Crystal	Symmetry	Functional	Remark	Result
A-site-ordered perovskite SmCu3Fe4O12	-	r2SCAN+U shifted to the HSE06 gap	4f levels left out	refractive index at long wavelengths 2.81; electronic permittivity 7.88; refractive index at 589 nm 3.92; onset of direct absorption at 1 per μm 2.09 eV; computed onset above band gap 0.00 eV; onset of direct absorption at 10 per μm 2.23 eV
Li2Sr2AsP	P-6m2	r2SCAN meta-GGA	-	energy of formation -1.18 eV/atom